First-principles data

r²SCAN gives S_Ru at the (0001) I1 stacking fault in ruthenium metal (Ru) (space group P6_3/mmc, no. 194) (remark: this method missed its lab check; a lower structure may be missing) a Δγ per 1% of sites (dilute random solution estimate) of -24.6 mJ/m².
r²SCAN predicts that Pb_Pt at the (111) CTB in platinum (Pt) (space group Fm-3m, no. 225) (remark: this method missed its lab check) has a Δγ per 1% of sites (dilute random solution estimate) of -4.3 mJ/m².
r²SCAN gives osmium replacing copper at the intrinsic stacking fault on the (111) plane in copper (Cu) (space group Fm-3m, no. 225) (remark: this method missed its lab check) a Δγ per 1% of sites (dilute random solution estimate) of 1.8 mJ/m².
r²SCAN predicts that yttrium replacing iridium at the intrinsic stacking fault on the (111) plane in iridium (Ir) (space group Fm-3m, no. 225) (remark: this method missed its lab check) has a Δγ per 1% of sites (dilute random solution estimate) of -33.3 mJ/m².
r²SCAN predicts that Ta_Au at the (111) CTB in gold (Au) (space group Fm-3m, no. 225) (remark: this method missed its lab check) has a Δγ per 1% of sites (dilute random solution estimate) of 2.4 mJ/m².
r²SCAN predicts that substitutional V solute on the Rh site at a coherent (111) twin boundary in metallic rhodium (Rh) (space group Fm-3m, no. 225) (remark: this method missed its lab check) has a Δγ per 1% of sites (dilute random solution estimate) of -8.1 mJ/m².
r2SCAN (VASP) predicts that Cd on Al's site at the intrinsic stacking fault on (111) in Al (space group Fm-3m) (remark: this method missed its lab check; no larger than its uncertainty) has a Δγ per 1% of sites (dilute random solution estimate) of 0.3 mJ/m².